DFT results

rhombohedral LiBi$_{2}$PdO$_{6}$ in R3, No. 146 was studied in r²SCAN, where its average volume per atom equals 12.5 Å³/atom. Within r²SCAN, trigonal Ca$_{6}$N$_{3}$HCl$_{2}$ in P$\bar{3}$m1, No. 164 is found to have a Ca–N nearest-neighbor distance of 2.42 angstrom, a Ca–H nearest-neighbor distance of 2.67 angstrom and a Ca–Cl nearest-neighbor distance of 2.94 angstrom.